First-principles data

With r2SCAN+rVV10, we obtain for trigonal Bi2Sn2Te5 [#164] a crystallographic density Dx of 7.00 g/cm^3, an energy above the lowest-energy combination of other phases of 25 meV/atom, a cohesive energy (E_coh) of 2.95 eV atom⁻¹ and a total DOS at the Fermi energy of 0.04 per eV per atom.
Calculations on tetragonal FeMnMo [#91] with r2SCAN meta-GGA yield a crystallographic density Dx of 8.68 g/cm^3, an energy above the lowest-energy combination of other phases of 164 meV/atom, a cohesive energy (E_coh) of 4.34 eV atom⁻¹ and a total DOS at the Fermi energy of 0.87 per eV per atom.
With r2SCAN+rVV10, we obtain for Pd2Ir2S5 [Pbcn] a crystallographic density Dx of 8.19 g/cm^3, an energy above the lowest-energy combination of other phases of 214 meV/atom, a cohesive energy (E_coh) of 4.67 eV atom⁻¹ and a total DOS at the Fermi energy of 0.47 per eV per atom.
With r2SCAN+rVV10, we obtain for tetragonal Cs4SnTe4 [#121] a crystallographic density Dx of 3.02 g/cm^3, an energy above the lowest-energy combination of other phases of 118 meV/atom and a cohesive energy (E_coh) of 2.80 eV atom⁻¹.
Calculations on forsterite (Mg2O4Si) [#62] with r2SCAN meta-GGA yield a crystallographic density Dx of 3.23 g/cm^3, an energy above the lowest-energy combination of other phases of -28 meV/atom and a cohesive energy (E_coh) of 5.86 eV atom⁻¹. In the lab, it shows a density of 3.222 g/cm³ (300 K).
Calculations on Au3P2 [Cmcm] (no spin) with r2SCAN+rVV10 yield a crystallographic density Dx of 11.06 g/cm^3, a cohesive energy (E_coh) of 3.72 eV atom⁻¹ and a total DOS at the Fermi energy of 0.172 per eV per atom.
With r2SCAN+rVV10, we obtain for monoclinic Mg3SeTe2 [#9] a crystallographic density Dx of 3.67 g/cm^3, an energy above the lowest-energy combination of other phases of 18 meV/atom and a cohesive energy (E_coh) of 3.35 eV atom⁻¹.
With r2SCAN meta-GGA, we obtain for monoclinic GeSc6 [#15] a crystallographic density Dx of 3.54 g/cm^3, an energy above the lowest-energy combination of other phases of 65 meV/atom, a cohesive energy (E_coh) of 4.29 eV atom⁻¹ and a total DOS at the Fermi energy of 0.78 per eV per atom.
With r2SCAN meta-GGA, we obtain for monoclinic Ag3O4V a crystallographic density Dx of 6.29 g/cm^3 and an energy above the lowest-energy combination of other phases of -47 meV/atom.
With r2SCAN meta-GGA, we obtain for rhombohedral ordered Ta0.5Nb0.5C [#166] a crystallographic density Dx of 11.06 g/cm^3, an energy above the lowest-energy combination of other phases of 18 meV/atom, a cohesive energy (E_coh) of 8.07 eV atom⁻¹ and a total DOS at the Fermi energy of 0.33 per eV per atom.
Calculations on monoclinic Ge5Ti [#11] with r2SCAN meta-GGA yield a crystallographic density Dx of 5.87 g/cm^3, an energy above the lowest-energy combination of other phases of 87 meV/atom, a cohesive energy (E_coh) of 4.15 eV atom⁻¹ and a total DOS at the Fermi energy of 0.24 per eV per atom.
With r2SCAN meta-GGA, we obtain for hexagonal AlBe2NO2 [#186] a crystallographic density Dx of 3.02 g/cm^3 and a cohesive energy (E_coh) of 5.97 eV atom⁻¹.
Calculations on orthorhombic Ba2CO3Re [#71] with r2SCAN meta-GGA yield a crystallographic density Dx of 7.87 g/cm^3, an energy above the lowest-energy combination of other phases of 364 meV/atom, a cohesive energy (E_coh) of 5.68 eV atom⁻¹ and a total DOS at the Fermi energy of 0.25 per eV per atom.
Calculations on tetragonal Ba2FMn2O11SbSr2Ta [#80] with r2SCAN meta-GGA yield a crystallographic density Dx of 6.59 g/cm^3, an energy above the lowest-energy combination of other phases of 41 meV/atom and a cohesive energy (E_coh) of 5.64 eV atom⁻¹.
With r2SCAN meta-GGA, we obtain for trigonal N5Nb2ScZn [#156] a crystallographic density Dx of 5.71 g/cm^3, an energy above the lowest-energy combination of other phases of 178 meV/atom, a cohesive energy (E_coh) of 5.72 eV atom⁻¹ and a total DOS at the Fermi energy of 0.06 per eV per atom.
With r2SCAN meta-GGA, we obtain for NiAs-type FeSb [#194] a crystallographic density Dx of 7.99 g/cm^3, an energy above the lowest-energy combination of other phases of 90 meV/atom, a cohesive energy (E_coh) of 3.52 eV atom⁻¹ and a total DOS at the Fermi energy of 0.51 per eV per atom. As measured, it has a density of 8.05 g/cm³ (hexagonal, X-ray diffraction).
With r2SCAN+rVV10, we obtain for Sc2S5 [Immm] a crystallographic density Dx of 2.46 g/cm^3, an energy above the lowest-energy combination of other phases of 266 meV/atom and a cohesive energy (E_coh) of 4.72 eV atom⁻¹.
Calculations on orthorhombic BeCd4O5 [#29] with r2SCAN meta-GGA yield a crystallographic density Dx of 7.54 g/cm^3, an energy above the lowest-energy combination of other phases of 32 meV/atom, a cohesive energy (E_coh) of 3.80 eV atom⁻¹ and a total DOS at the Fermi energy of 0.01 per eV per atom.
Calculations on rhombohedral C2CdTi3 [#166] with r2SCAN meta-GGA yield a crystallographic density Dx of 5.80 g/cm^3, an energy above the lowest-energy combination of other phases of 27 meV/atom, a cohesive energy (E_coh) of 5.82 eV atom⁻¹ and a total DOS at the Fermi energy of 0.43 per eV per atom.
With r2SCAN+U+rVV10, we obtain for Mn2HfSnO6 [R3] a crystallographic density Dx of 6.93 g/cm^3 and an energy above the lowest-energy combination of other phases of 43 meV/atom.
With r2SCAN+rVV10, we obtain for tetragonal NiTe [#129] a crystallographic density Dx of 7.43 g/cm^3, an energy above the lowest-energy combination of other phases of 36 meV/atom, a cohesive energy (E_coh) of 3.85 eV atom⁻¹ and a total DOS at the Fermi energy of 0.57 per eV per atom. As measured, NiTe (NiAs type, P63/mmc) has a density of 8.5 g/cm³ (X-ray density, X-ray powder diffraction). As measured, NiTe (P63/mmc) has a cohesive energy of 660 kJ/mol (heats of formation).
Calculations on Sn2B2O7 [C2/m] with r2SCAN meta-GGA yield a crystallographic density Dx of 5.71 g/cm^3, an energy above the lowest-energy combination of other phases of 100 meV/atom and a cohesive energy (E_coh) of 5.60 eV atom⁻¹.
Calculations on monoclinic Al2O3 [#10] with r2SCAN meta-GGA yield a crystallographic density Dx of 3.14 g/cm^3, an energy above the lowest-energy combination of other phases of 245 meV/atom and a cohesive energy (E_coh) of 6.21 eV atom⁻¹. As measured, Al2O3 (phase not stated) has a density of 3.97 g/cm³ (298 K, fiber) and a cohesive energy of 734.05 kcal/mol (enthalpy of atomisation at 298.15 K).
With r2SCAN meta-GGA, we obtain for tetragonal BaMg2N4Sc2 [#83] a crystallographic density Dx of 4.12 g/cm^3 and a cohesive energy (E_coh) of 5.02 eV atom⁻¹.
With r2SCAN meta-GGA, we obtain for monoclinic La3Si5Y2 [#15] a crystallographic density Dx of 5.01 g/cm^3, an energy above the lowest-energy combination of other phases of 14 meV/atom, a cohesive energy (E_coh) of 5.17 eV atom⁻¹ and a total DOS at the Fermi energy of 0.65 per eV per atom.
With r2SCAN meta-GGA, we obtain for tetragonal FeGaGe2 [#139] a crystallographic density Dx of 6.74 g/cm^3, an energy above the lowest-energy combination of other phases of 157 meV/atom, a cohesive energy (E_coh) of 3.72 eV atom⁻¹ and a total DOS at the Fermi energy of 0.36 per eV per atom.
With r2SCAN+rVV10, we obtain for rhombohedral AsF3 [#160] a crystallographic density Dx of 3.42 g/cm^3 and a cohesive energy (E_coh) of 3.69 eV atom⁻¹.
With r2SCAN meta-GGA, we obtain for orthorhombic BN2P [#31] a crystallographic density Dx of 3.15 g/cm^3, an energy above the lowest-energy combination of other phases of 214 meV/atom and a cohesive energy (E_coh) of 5.43 eV atom⁻¹.
Calculations on orthorhombic AcLi2O6V2 [#51] with r2SCAN meta-GGA yield a crystallographic density Dx of 6.05 g/cm^3, an energy above the lowest-energy combination of other phases of 90 meV/atom and a cohesive energy (E_coh) of 5.81 eV atom⁻¹.
Calculations on orthorhombic NO5P [#19] with r2SCAN+rVV10 yield a crystallographic density Dx of 2.42 g/cm^3, an energy above the lowest-energy combination of other phases of 24 meV/atom and a cohesive energy (E_coh) of 4.39 eV atom⁻¹.
With r2SCAN+rVV10, we obtain for triclinic Au3SbSe4 [#2] a crystallographic density Dx of 8.76 g/cm^3, an energy above the lowest-energy combination of other phases of 43 meV/atom and a cohesive energy (E_coh) of 3.23 eV atom⁻¹.
With r2SCAN meta-GGA, we obtain for rhombohedral La2O5Zr [#166] a crystallographic density Dx of 6.71 g/cm^3, an energy above the lowest-energy combination of other phases of 303 meV/atom and a cohesive energy (E_coh) of 6.93 eV atom⁻¹.